Task: estimate the DFT-LDA result for a (0001) slab of Ru3Ga (P63/mmc) (thickness t = 8.6 Å).
Answer: vacuum work function 5.03 eV